C7H3F2N [No. 11], under 4 GPa by r2SCAN+D3(BJ) => longest N–neighbour distance in the first coordination sphere 1.155 Å, relative volume variation -16.78 %